| crystal | case | theory | remark | result |
|---|---|---|---|---|
| amorphous indium gallium zinc oxide with an atomic ratio of In:Ga:Zn = 10:1:1 | In atom (bonded to 5 O at 2.09 to 2.30 Å), no defects, quench #3 | HSE06 on r2SCAN geometries | such values missed their lab check, which had only other elements; a learned potential made the glass; the sign means little, as η is near 1 | QCC C_Q for In-115 -178 MHz |
| amorphous In-Ga-Zn oxide (In:Ga:Zn = 2:1:2) | In atom (neighbours O at 2.18, 2.28, 2.34, 2.39, 2.40 and 2.46 Å; H at 1.90 Å; nearest metal Ga at 3.04 Å; 1.9 Å from the defect) at interstitial H (charge -1; as H on metal; nearest metals In at 1.9 Å, In at 2.0 Å, Zn at 3.1 Å, Zn at 3.2 Å and In at 3.3 Å) | r2SCAN meta-GGA | such values missed their lab check, which had only other elements; a learned potential made the glass; the structure isn't a minimum in HSE06; usually not the lowest form at this charge | QCC C_Q for In-115 155 MHz; asymmetry parameter of the nuclear quadrupole interaction 0.65 |
| a-InGaZnO4 (cooling rate 3 K/ps) | In atom (bonded to 6 O at 2.11 to 2.39 Å), no defects, quench #3 | r2SCAN meta-GGA | such values missed their lab check, which had only other elements; a learned potential made the glass; the sign means little, as η is near 1 | QCC C_Q for In-115 202 MHz; asymmetry parameter of the nuclear quadrupole interaction 0.94 |
| amorphous In-Ga oxide (In:Ga = 2:1) | In atom (bonded to 6 O at 2.08 to 2.27 Å), defect-free, quenched sample 1 | r2SCAN meta-GGA | such values missed their lab check, which had only other elements; a learned potential made the glass; the sign means little, as η is near 1 | QCC C_Q for In-115 -186 MHz; asymmetry parameter of the nuclear quadrupole interaction 1 |